First-principles data

r2SCAN meta-GGA run on DyNiZn in P-62m finished: density = 9.14 g cm⁻³, energy above the convex hull of competing phases = 1 meV atom⁻¹, density of states at the Fermi energy = 0.70 per eV per atom
r2SCAN meta-GGA run on NNb2O5Y in Pnma finished: density = 5.57 g cm⁻³, energy above the convex hull of competing phases = 78 meV atom⁻¹, cohesive energy Ec = 6.89 eV atom⁻¹
r2SCAN meta-GGA run on ZrFe3Co3Ga6 in P-1 finished: computed VBM–CBM gap = 0.0 eV
r2SCAN+U run on Li2O6TiW in R3, no spin finished: formation energy from the elements = -2.6 eV atom⁻¹
r2SCAN+U run on O7V3Zn in Pnma finished: mean atomic volume = 12 Å^3/atom
r2SCAN meta-GGA run on B2CoTa in Pnma, (0 0 1)-oriented surface, no spin finished: surface energy per unit area = 3.0 J/m2
diffusion Monte Carlo on cohesion (with LDA's fixed nodes, against r2SCAN) run on Ba(ClO3)2·H2O in C2/c finished: DMC correction to E_coh = -0.14 eV atom⁻¹
diffusion Monte Carlo on cohesion (with LDA's fixed nodes) run on B6CLi in Amm2 finished: E_coh (DMC) = 5.94 eV atom⁻¹